Relaxed structures from a DFT study of atomic H adsorbed on Al/Ni-terminated NiAl(110) precovered with 3.0 Me-amd per nm²

They can include metastable forms and reference structures, such as a clean host or a free molecule. Learned potentials proposed many of the starting structures, and made any amorphous part.

A slab (Al56C20H46N10Ni56), relaxed in rev-vdW-DF2 with the first 56 atoms held:
188
Lattice="14.112 0 0 -4.704 11.6418 0 0 0 25" pbc="T T F"
Ni 0 0 6
Ni 7.056 0 6
Al 4.704 0.832 6
Al 11.76 0.832 6
Ni 2.352 1.663 6
Ni 9.408 1.663 6
Al 0 2.495 6
Al 7.056 2.495 6
Ni 4.704 3.326 6
Ni 11.76 3.326 6
Al 2.352 4.158 6
Al 9.408 4.158 6
Ni 0 4.989 6
Ni 7.056 4.989 6
Al -2.352 5.821 6
Al 4.704 5.821 6
Ni 2.352 6.652 6
Ni 9.408 6.652 6
Al 0 7.484 6
Al 7.056 7.484 6
Ni -2.352 8.316 6
Ni 4.704 8.316 6
Al 2.352 9.147 6
Al 9.408 9.147 6
Ni 0 9.979 6
Ni 7.056 9.979 6
Al -2.352 10.81 6
Al 4.704 10.81 6
Ni 3.528 0 8.037
Ni 10.584 0 8.037
Al 1.176 0.832 8.037
Al 8.232 0.832 8.037
Ni 5.88 1.663 8.037
Ni 12.936 1.663 8.037
Al 3.528 2.495 8.037
Al 10.584 2.495 8.037
Ni 1.176 3.326 8.037
Ni 8.232 3.326 8.037
Al -1.176 4.158 8.037
Al 5.88 4.158 8.037
Ni 3.528 4.989 8.037
Ni 10.584 4.989 8.037
Al 1.176 5.821 8.037
Al 8.232 5.821 8.037
Ni -1.176 6.652 8.037
Ni 5.88 6.652 8.037
Al 3.528 7.484 8.037
Al 10.584 7.484 8.037
Ni 1.176 8.316 8.037
Ni 8.232 8.316 8.037
Al -1.176 9.147 8.037
Al 5.88 9.147 8.037
Ni -3.528 9.979 8.037
Ni 3.528 9.979 8.037
Al 1.176 10.81 8.037
Al 8.232 10.81 8.037
Al 4.71 0.846 10.022
Al 11.765 0.817 10.008
Ni 9.403 1.627 10.032
Ni 2.373 1.682 10.009
Al -0.003 2.489 10.037
Al 7.061 2.483 10.03
Al 9.405 4.136 9.998
Al 2.352 4.173 10.023
Ni 7.05 4.951 10.014
Al 4.706 5.819 10.026
Ni 2.375 6.71 10.038
Al 7.046 7.458 10.007
Al 2.361 9.156 9.981
Ni 7.045 9.941 10.034
Ni 0.04 10.008 10.034
Ni 9.419 11.61 10.034
Ni 4.699 3.342 10.133
Ni 11.778 3.328 10.077
Ni -0.032 4.993 10.106
Al -2.327 5.827 10.145
Ni 9.432 6.65 10.079
Al -0.011 7.482 10.1
Al 9.441 9.144 10.121
Al -2.372 10.78 10.08
Al 4.704 10.794 10.065
Ni -2.371 8.279 10.189
Ni 4.703 8.3 10.174
Ni 2.35 11.626 10.153
Ni 3.546 0.092 11.904
Ni 12.926 1.598 11.925
Ni 5.881 1.695 11.895
Ni 8.241 3.287 11.915
Ni 1.183 3.36 11.905
Ni 10.48 4.898 11.923
Ni 3.551 5.01 11.907
Ni 5.892 6.594 11.912
Ni 8.112 8.256 11.905
Ni 1.291 8.419 11.95
Ni 3.473 9.928 11.921
Ni 5.915 11.624 11.92
Al 1.187 0.89 12.047
Al 10.566 2.445 12.107
Al 8.184 5.772 12.102
Al 1.251 5.852 12.069
Al -1.097 9.228 12.051
Al 8.22 10.774 12.087
Ni -1.099 6.652 12.195
Ni -3.488 9.967 12.217
Al -1.2 4.108 12.323
Al 10.539 7.431 12.32
Al 8.243 0.807 12.383
Al 3.524 2.537 12.434
Al 5.89 4.14 12.428
Al 5.841 9.138 12.432
Al 1.136 10.918 12.442
Al 3.591 7.429 12.466
H 2.325 9.238 12.951
N -0.858 6.5 14.171
N 10.293 7.568 14.247
N -3.586 9.871 14.208
N 8.152 0.46 14.34
N -1.133 4.207 14.266
H 1.794 0.194 14.39
H 10.236 0.596 14.379
H 12.513 2.18 14.371
H 1.541 2.698 14.369
N 3.605 2.985 14.38
N 5.806 3.729 14.371
H 7.881 3.958 14.434
H 10.32 5.482 14.358
N 3.842 7.517 14.432
N 5.728 8.893 14.401
H -0.773 10.867 14.443
N 1.255 11.33 14.381
H -1.315 8.52 14.491
H 7.367 10.187 14.544
H 2.05 6.454 14.567
H 0.399 8.133 14.707
C -0.864 5.372 14.878
C -0.624 7.755 14.878
C 10.308 8.748 14.887
C 7.06 0.098 15.02
C 4.698 3.389 15.038
C 10.111 6.343 15.017
C -3.484 11.105 14.978
C 9.392 0.659 15.087
C 2.342 2.884 15.105
C 12.779 3.001 15.059
C 7.031 3.938 15.136
C 4.863 8.11 15.06
C 0.025 11.148 15.147
C 2.874 6.768 15.226
C 6.86 9.423 15.154
H -4.475 11.556 15.187
H 9.073 6.227 15.384
H 7.603 8.639 15.378
H 4.4 0.44 15.637
H 9.436 1.655 15.568
H -0.427 2.678 15.602
H 2.08 3.821 15.627
H 7.022 4.9 15.685
H 3.3 5.845 15.659
H 2.334 2.054 15.837
H 11.955 3.115 15.788
H 7.22 3.125 15.857
H 10.797 6.28 15.879
H 0.111 10.352 15.909
H -2.949 10.974 15.935
H 4.844 11.525 15.852
H 2.437 7.378 16.038
H -0.807 7.686 15.963
H 6.558 9.907 16.099
C -0.537 5.375 16.359
C 10.1 8.789 16.387
C 7.083 0.118 16.534
C 4.712 3.466 16.549
C 5.088 7.878 16.539
H 0.318 6.03 16.571
H -0.287 4.369 16.71
H 6.132 7.579 16.717
H 9.55 7.91 16.74
H 9.543 9.684 16.689
H 6.089 0.308 16.949
H 7.775 0.875 16.922
H 5.143 4.42 16.888
H 4.438 7.099 16.944
H -3.042 8.807 16.915
H 2.709 10.778 16.917
H 5.352 2.669 16.963
H 3.716 3.357 16.986
H -1.386 5.733 16.965
H 4.917 8.8 17.118

A slab (Al56C20H46N10Ni56), relaxed in rev-vdW-DF2 with the first 56 atoms held:
188
Lattice="14.112 0 0 -4.704 11.6418 0 0 0 25" pbc="T T F"
Ni 0 0 6
Ni 7.056 0 6
Al 4.704 0.832 6
Al 11.76 0.832 6
Ni 2.352 1.663 6
Ni 9.408 1.663 6
Al 0 2.495 6
Al 7.056 2.495 6
Ni 4.704 3.326 6
Ni 11.76 3.326 6
Al 2.352 4.158 6
Al 9.408 4.158 6
Ni 0 4.989 6
Ni 7.056 4.989 6
Al -2.352 5.821 6
Al 4.704 5.821 6
Ni 2.352 6.652 6
Ni 9.408 6.652 6
Al 0 7.484 6
Al 7.056 7.484 6
Ni -2.352 8.316 6
Ni 4.704 8.316 6
Al 2.352 9.147 6
Al 9.408 9.147 6
Ni 0 9.979 6
Ni 7.056 9.979 6
Al -2.352 10.81 6
Al 4.704 10.81 6
Ni 3.528 0 8.037
Ni 10.584 0 8.037
Al 1.176 0.832 8.037
Al 8.232 0.832 8.037
Ni 5.88 1.663 8.037
Ni 12.936 1.663 8.037
Al 3.528 2.495 8.037
Al 10.584 2.495 8.037
Ni 1.176 3.326 8.037
Ni 8.232 3.326 8.037
Al -1.176 4.158 8.037
Al 5.88 4.158 8.037
Ni 3.528 4.989 8.037
Ni 10.584 4.989 8.037
Al 1.176 5.821 8.037
Al 8.232 5.821 8.037
Ni -1.176 6.652 8.037
Ni 5.88 6.652 8.037
Al 3.528 7.484 8.037
Al 10.584 7.484 8.037
Ni 1.176 8.316 8.037
Ni 8.232 8.316 8.037
Al -1.176 9.147 8.037
Al 5.88 9.147 8.037
Ni -3.528 9.979 8.037
Ni 3.528 9.979 8.037
Al 1.176 10.81 8.037
Al 8.232 10.81 8.037
Al 4.71 0.839 10.017
Al 11.769 0.812 10.002
Ni 9.398 1.63 10.034
Ni 2.376 1.684 10.011
Al -0.001 2.482 10.037
Al 7.054 2.483 10.034
Al 9.412 4.13 9.992
Al 2.362 4.171 10.032
Ni 7.042 4.958 10.035
Al 4.712 5.827 10.046
Ni 2.371 6.688 10.009
Al 7.05 7.451 9.983
Al 2.366 9.15 10.002
Ni 0.02 10.001 10.007
Al 4.709 10.798 10.048
Ni -4.689 11.606 10.036
Ni 4.697 3.337 10.135
Ni 11.784 3.33 10.079
Ni -0.021 4.989 10.103
Al -2.319 5.831 10.138
Ni 9.429 6.655 10.094
Al -0.014 7.475 10.089
Al 9.436 9.138 10.142
Ni 7.041 9.918 10.06
Al -2.371 10.785 10.086
Ni 2.349 11.633 10.116
Ni -2.368 8.289 10.186
Ni 4.725 8.298 10.181
Ni 10.612 0.001 11.91
Ni 3.574 0.088 11.909
Ni 12.925 1.587 11.924
Ni 5.874 1.659 11.895
Ni 8.245 3.273 11.914
Ni 1.181 3.353 11.902
Ni 10.507 4.898 11.917
Ni 3.561 5.034 11.919
Ni 8.058 8.231 11.934
Ni 1.267 8.403 11.916
Ni 3.484 9.968 11.899
Al 1.196 0.885 12.048
Ni 5.926 6.616 11.953
Al 10.572 2.45 12.107
Al 8.23 5.716 12.064
Al 1.261 5.855 12.078
Al -1.088 9.229 12.057
Al 8.223 10.77 12.087
Ni -1.086 6.65 12.189
Ni -3.47 9.971 12.223
Al -1.186 4.103 12.321
Al 10.563 7.431 12.317
Al 8.241 0.803 12.4
Al 3.525 2.537 12.427
Al 5.888 4.112 12.405
Al 5.8 9.208 12.436
Al 3.548 7.497 12.474
Al 1.182 10.854 12.469
H 7.229 7.153 12.947
N -0.791 6.478 14.167
N 10.291 7.565 14.241
N -3.568 9.867 14.208
H 12.722 2.13 14.338
N -1.166 4.2 14.264
H 0.333 8.243 14.297
H 1.85 0.176 14.398
N 8.155 0.499 14.362
H 10.233 0.706 14.409
H 1.532 2.697 14.363
N 3.596 2.997 14.37
N 5.796 3.748 14.358
H 7.866 4.008 14.429
H 10.293 5.48 14.359
N 3.827 7.583 14.44
N 5.692 8.986 14.404
N 1.284 11.3 14.404
H 7.3 10.318 14.545
H -0.724 10.752 14.469
H 2.074 6.455 14.571
C -0.932 5.366 14.886
C -0.463 7.72 14.857
H -1.34 8.392 14.883
C 10.31 8.745 14.883
C 7.069 0.116 15.042
C 12.772 2.979 15.042
C 4.687 3.41 15.026
C 10.069 6.345 15.008
C -3.449 11.099 14.98
C 9.382 0.756 15.11
C 2.332 2.896 15.096
C 7.013 3.985 15.127
C 4.832 8.201 15.067
C 2.877 6.81 15.234
C 6.816 9.537 15.153
C 0.057 11.091 15.166
H -4.433 11.569 15.177
H 9.017 6.242 15.336
H 7.579 8.767 15.365
H 4.388 0.385 15.621
H 9.391 1.764 15.57
H 11.829 2.981 15.622
H 2.065 3.84 15.605
H -0.5 2.784 15.732
H 6.986 4.953 15.664
H 3.334 5.912 15.685
H 2.328 2.077 15.838
H 9.56 0.004 15.895
H 7.211 3.185 15.86
H 10.718 6.278 15.896
H -0.099 7.58 15.886
H -2.926 10.958 15.942
H 2.404 7.414 16.029
H 0.17 10.327 15.956
H 6.513 10.007 16.104
C -0.815 5.388 16.398
C 10.079 8.783 16.38
C 4.699 3.501 16.537
C 7.075 0.175 16.555
C 5.045 8.001 16.553
H 0.245 5.388 16.709
H 6.087 7.704 16.748
H 9.481 7.929 16.714
H 9.56 9.7 16.683
H -1.29 4.51 16.845
H -1.285 6.279 16.831
H 7.763 0.94 16.932
H 5.106 4.468 16.866
H -3.073 8.748 16.926
H 6.075 0.38 16.951
H 5.357 2.723 16.957
H 3.705 3.372 16.974
H 4.388 7.235 16.972
H 2.691 10.844 16.97
H 4.871 8.938 17.108

A slab (Al56C20H46N10Ni56), relaxed in rev-vdW-DF2 with the first 56 atoms held:
188
Lattice="14.112 0 0 -4.704 11.6418 0 0 0 25" pbc="T T F"
Ni 0 0 6
Ni 7.056 0 6
Al 4.704 0.832 6
Al 11.76 0.832 6
Ni 2.352 1.663 6
Ni 9.408 1.663 6
Al 0 2.495 6
Al 7.056 2.495 6
Ni 4.704 3.326 6
Ni 11.76 3.326 6
Al 2.352 4.158 6
Al 9.408 4.158 6
Ni 0 4.989 6
Ni 7.056 4.989 6
Al -2.352 5.821 6
Al 4.704 5.821 6
Ni 2.352 6.652 6
Ni 9.408 6.652 6
Al 0 7.484 6
Al 7.056 7.484 6
Ni -2.352 8.316 6
Ni 4.704 8.316 6
Al 2.352 9.147 6
Al 9.408 9.147 6
Ni 0 9.979 6
Ni 7.056 9.979 6
Al -2.352 10.81 6
Al 4.704 10.81 6
Ni 3.528 0 8.037
Ni 10.584 0 8.037
Al 1.176 0.832 8.037
Al 8.232 0.832 8.037
Ni 5.88 1.663 8.037
Ni 12.936 1.663 8.037
Al 3.528 2.495 8.037
Al 10.584 2.495 8.037
Ni 1.176 3.326 8.037
Ni 8.232 3.326 8.037
Al -1.176 4.158 8.037
Al 5.88 4.158 8.037
Ni 3.528 4.989 8.037
Ni 10.584 4.989 8.037
Al 1.176 5.821 8.037
Al 8.232 5.821 8.037
Ni -1.176 6.652 8.037
Ni 5.88 6.652 8.037
Al 3.528 7.484 8.037
Al 10.584 7.484 8.037
Ni 1.176 8.316 8.037
Ni 8.232 8.316 8.037
Al -1.176 9.147 8.037
Al 5.88 9.147 8.037
Ni -3.528 9.979 8.037
Ni 3.528 9.979 8.037
Al 1.176 10.81 8.037
Al 8.232 10.81 8.037
Ni 7.071 0.02 10.041
Al 11.748 0.827 9.988
Al 7.058 2.502 9.988
Ni 4.686 3.303 10.048
Ni 11.737 3.301 10.033
Al 2.356 4.176 10.02
Al 9.409 4.156 10.047
Ni 0.022 5.007 10.021
Ni 7.081 5.017 10.011
Al -2.339 5.823 10.009
Al 4.709 5.834 10.018
Al -0.001 7.488 10.049
Al 7.042 7.492 9.998
Ni -2.371 8.306 10.007
Ni 4.67 8.308 10.042
Al 9.406 9.141 10.042
Al 2.34 9.163 10.033
Ni -0.023 10.009 10.037
Ni 7.071 10 10.042
Al 4.669 0.829 10.127
Al -0.007 2.488 10.085
Ni 9.413 6.648 10.132
Al -2.345 10.847 10.103
Al 4.7 10.813 10.061
Ni 2.341 1.672 10.197
Ni 9.406 1.653 10.183
Ni 2.345 6.679 10.164
Ni 9.392 11.638 10.203
Ni 10.654 0.006 11.944
Ni 6.008 1.72 11.913
Ni 12.759 1.652 11.934
Ni 8.175 3.324 11.89
Ni 1.229 3.427 11.927
Ni 3.541 5.029 11.887
Ni 10.627 5.008 11.885
Ni -1.209 6.626 11.929
Ni 5.904 6.681 11.905
Ni 8.185 8.256 11.888
Ni 1.155 8.375 11.931
Ni -3.527 9.89 11.928
Ni 3.506 9.967 11.946
Al -1.157 4.151 12.087
Al 5.886 4.214 12.059
Al -1.194 9.089 12.074
Al 5.857 9.161 12.097
Al 1.187 10.84 12.107
Ni 3.472 0.044 12.199
Al 1.075 0.86 12.346
Al 3.569 2.57 12.318
Al 10.499 2.575 12.419
Al 8.231 5.789 12.404
Al 3.53 7.5 12.415
Al 8.252 10.705 12.35
Al 8.259 0.818 12.454
Al 1.174 5.877 12.453
Al 10.546 7.445 12.489
H 11.73 0.807 12.936
N 3.593 0.172 14.172
N 3.921 2.457 14.23
H 1.216 2.948 14.206
N 0.502 0.979 14.256
N 8.597 10.706 14.296
N 8.591 0.856 14.412
N 10.206 2.539 14.378
H 7.067 4.204 14.447
H 3.97 4.536 14.361
N 8.412 5.796 14.378
N 1.357 6.179 14.418
N 3.444 7.221 14.373
H 5.497 7.581 14.433
H 7.686 8.833 14.401
H -2.275 10.125 14.418
H 11.233 4.355 14.462
N 10.306 7.157 14.456
H -0.528 5.292 14.577
H 2.415 11.018 14.562
H -1.875 7.902 14.675
C 13.905 0.066 14.935
C 3.91 1.267 14.852
C 0.826 2.226 14.947
C -1.438 10.62 14.931
C 9.457 1.654 15.046
C 4.064 3.664 15.029
C 2.385 6.76 15.049
H -0.597 9.897 14.966
C 10.976 3.521 15.136
C 7.495 4.95 15.135
C 9.312 6.503 15.068
C 4.638 7.599 15.124
C 7.949 9.661 15.08
C 0.239 5.725 15.237
C 3.133 11.538 15.213
C -2.747 7.684 15.308
H -0.067 2.684 15.403
H 11.923 3.105 15.529
H 5.043 3.736 15.534
H 4.573 8.62 15.546
H 6.659 5.517 15.584
H 7.016 10.018 15.558
H 1.6 2.095 15.723
H 3.78 10.755 15.652
H 3.273 3.742 15.802
H -0.241 6.55 15.789
H -3.036 8.615 15.83
H 8.009 4.388 15.934
H 4.86 6.891 15.94
H 8.609 9.254 15.862
H 7.273 0.384 16.027
H 10.403 3.942 15.978
H 0.544 4.953 15.966
H -1.764 10.836 15.963
H -2.426 6.949 16.066
C 4.289 1.197 16.316
C 13.744 0.169 16.435
C 9.595 1.53 16.549
H 5.062 1.944 16.537
H 4.684 0.21 16.579
C 9.191 6.566 16.578
C 2.33 6.899 16.554
H 12.684 0.333 16.694
H 9.609 0.472 16.843
H 0.225 0.975 16.872
H 10.511 2 16.919
H 8.137 6.544 16.881
H 1.342 7.263 16.866
H 3.082 7.598 16.931
H 9.339 10.867 16.913
H 3.434 1.411 16.981
H 9.643 7.48 16.978
H 8.738 1.994 17.068
H 9.692 5.713 17.065
H 2.483 5.925 17.051

A slab (Al56C20H46N10Ni56), relaxed in rev-vdW-DF2 with the first 56 atoms held:
188
Lattice="14.112 0 0 -4.704 11.6418 0 0 0 25" pbc="T T F"
Ni 0 0 6
Ni 7.056 0 6
Al 4.704 0.832 6
Al 11.76 0.832 6
Ni 2.352 1.663 6
Ni 9.408 1.663 6
Al 0 2.495 6
Al 7.056 2.495 6
Ni 4.704 3.326 6
Ni 11.76 3.326 6
Al 2.352 4.158 6
Al 9.408 4.158 6
Ni 0 4.989 6
Ni 7.056 4.989 6
Al -2.352 5.821 6
Al 4.704 5.821 6
Ni 2.352 6.652 6
Ni 9.408 6.652 6
Al 0 7.484 6
Al 7.056 7.484 6
Ni -2.352 8.316 6
Ni 4.704 8.316 6
Al 2.352 9.147 6
Al 9.408 9.147 6
Ni 0 9.979 6
Ni 7.056 9.979 6
Al -2.352 10.81 6
Al 4.704 10.81 6
Ni 3.528 0 8.037
Ni 10.584 0 8.037
Al 1.176 0.832 8.037
Al 8.232 0.832 8.037
Ni 5.88 1.663 8.037
Ni 12.936 1.663 8.037
Al 3.528 2.495 8.037
Al 10.584 2.495 8.037
Ni 1.176 3.326 8.037
Ni 8.232 3.326 8.037
Al -1.176 4.158 8.037
Al 5.88 4.158 8.037
Ni 3.528 4.989 8.037
Ni 10.584 4.989 8.037
Al 1.176 5.821 8.037
Al 8.232 5.821 8.037
Ni -1.176 6.652 8.037
Ni 5.88 6.652 8.037
Al 3.528 7.484 8.037
Al 10.584 7.484 8.037
Ni 1.176 8.316 8.037
Ni 8.232 8.316 8.037
Al -1.176 9.147 8.037
Al 5.88 9.147 8.037
Ni -3.528 9.979 8.037
Ni 3.528 9.979 8.037
Al 1.176 10.81 8.037
Al 8.232 10.81 8.037
Al 11.767 0.83 10.024
Ni 2.326 1.666 10.026
Al 0.005 2.5 10.046
Al 7.072 2.487 10.007
Ni 4.736 3.328 10.018
Ni 11.743 3.324 10.03
Al 2.356 4.158 10.007
Ni 0.022 5.009 10.032
Al -2.351 5.822 9.991
Ni 9.385 6.634 10.033
Al 7.048 7.494 10.004
Ni -2.336 8.316 10.029
Ni 4.658 8.311 10.047
Al 9.402 9.145 10.047
Al 2.338 9.153 9.982
Ni 7.077 9.979 10.03
Al -2.358 10.808 10.018
Al 4.709 0.838 10.071
Ni 9.421 1.637 10.149
Al 9.406 4.151 10.057
Ni 7.059 4.994 10.137
Al 4.706 5.817 10.053
Al 0.005 7.492 10.075
Al 4.689 10.804 10.09
Ni 0.001 0.002 10.156
Ni 2.355 6.662 10.174
Ni -0.001 10.004 10.171
Ni 2.348 11.628 10.156
Ni 3.409 0.013 11.912
Ni 5.98 1.729 11.934
Ni 12.908 1.67 11.91
Ni 8.204 3.294 11.905
Ni 1.215 3.365 11.919
Ni 3.518 4.927 11.895
Ni 10.62 5.027 11.898
Ni -1.227 6.608 11.908
Ni 5.919 6.688 11.892
Ni 8.195 8.272 11.918
Ni 1.236 8.375 11.92
Ni -3.496 9.979 11.909
Ni 5.985 11.638 11.922
Ni 3.408 9.893 11.962
Al 3.556 2.473 12.092
Al -1.144 4.144 12.084
Al 10.554 7.501 12.086
Al 5.858 9.166 12.091
Al 8.312 0.821 12.414
Al 1.137 0.863 12.428
Al 10.588 2.546 12.355
Al 5.877 4.188 12.432
Al 1.177 5.848 12.395
Al 8.242 5.79 12.412
Al 3.582 7.396 12.411
Al -1.181 9.099 12.352
Al 8.265 10.78 12.42
Al 1.061 10.884 12.394
H 2.246 9.205 12.956
N 8.949 0.663 14.322
H 6.192 1.214 14.335
N 10.469 2.43 14.329
N -1.038 9.233 14.327
N 0.454 11.025 14.297
N 0.743 0.882 14.38
H 1.79 2.688 14.442
N 6 4.481 14.398
N 8.085 5.533 14.376
N 1.351 6.114 14.358
N 3.454 7.131 14.375
H 7.692 8.896 14.398
H 3.12 10.533 14.419
N 8.638 10.756 14.377
H 4.104 3.615 14.497
H 11.564 4.196 14.461
H -0.643 5.514 14.473
H 10.076 6.145 14.481
H -2.132 7.468 14.469
H 5.377 7.937 14.467
C 14.085 0.007 15.04
C 5.529 0.62 14.986
C 9.837 1.443 14.963
C 7.045 5.017 15.041
C 2.399 6.619 15.021
C -0.408 10.226 14.952
C 3.839 11.093 15.032
C 1.388 1.941 15.147
C 11.369 3.303 15.076
C 0.217 5.641 15.147
C -1.923 8.355 15.087
C 8.003 9.671 15.12
H 4.643 1.244 15.184
C 4.863 4.015 15.187
C 9.221 6.011 15.16
C 4.595 7.592 15.161
H 4.699 10.424 15.198
H 12.344 2.82 15.277
H -2.892 8.839 15.313
H 0.419 4.663 15.623
H 9.017 6.986 15.64
H 4.376 4.829 15.75
H 7.099 9.999 15.669
H 2.227 1.567 15.765
H 0.683 2.469 15.813
H 5.047 6.789 15.767
H 4.336 8.43 15.83
H 8.694 9.19 15.832
H 6.054 0.438 15.94
H 5.138 3.216 15.895
H 9.529 5.297 15.939
H -0.082 6.353 15.931
H 10.935 3.65 16.027
H -1.47 8 16.026
H 3.366 11.308 16.006
C 10.151 1.134 16.411
C -0.688 10.522 16.409
H 10.523 0.102 16.498
C 2.355 6.624 16.535
H -1.085 11.544 16.512
C 14.06 0.068 16.551
C 7.084 5.027 16.556
H 10.909 1.799 16.828
H -1.415 9.835 16.848
H 13.642 1.034 16.878
H 7.764 4.236 16.918
H 1.988 5.665 16.924
H 7.469 5.983 16.935
H 1.657 7.404 16.885
H 0.966 0.008 16.966
H 9.246 1.199 17.036
H 6.103 4.85 17.003
H 3.33 6.828 16.984
H 0.238 10.482 17.004
H 8.749 10.918 16.997
